Computed values

Compound	Symmetry	Case	Theory	Remark	Result
CdIn2S4	I4/m	-	TPSS	doubtful: it includes the strain energy of another functional's geometry	heat of formation -0.51 eV atom⁻¹
Heusler FeCo2Ge	Fm-3m	+2.4% uniaxial strain along [110], other dimensions held	DFT-LDA	-	DOS near EF (about ±0.2 eV) 1.445 states/eV per atom; average Fermi velocity 1.851 10⁵ m/s; spin polarisation in the vicinity of the Fermi level -70.51 %; largest local magnetic moment (spin contribution) 2.588 Bohr magnetons; ΔE vs. the undeformed cell 6.092 meV atom⁻¹; σ_uniaxial (tensile > 0) 7.747 GPa